Computed values

| Crystal | Symmetry | Method | Result | expt. |
|---|---|---|---|---|
| Ba2BiOsO6 | R-3 | DFT-HSE06 | calculated smallest direct band-gap energy E_g,dir 2.39 eV | - |
| KFeS2 | C2/c | DFT-HSE06 | calculated smallest direct band-gap energy E_g,dir 2.72 eV; crystallographic density D_x 2.50 g/cm³ | density 2.563 g/cm³ |
| C2 Na2 O4 | P2₁/c | r2SCAN+rVV10 | calculated smallest direct band-gap energy E_g,dir 3.82 eV | - |
| B2 Cr1 O6 Sc1 | R3̄ | r2SCAN+U | calculated smallest direct band-gap energy E_g,dir 3.26 eV | - |